DFT results

According to HSEsol, CdMg<sub>5</sub>Te<sub>6</sub> (space group P3m1) has a computed bandgap energy of 2.54 eV. According to HSE12s, BeNi<sub>2</sub>Si (space group P4/mmm) has a computed bandgap energy of 0.00 eV.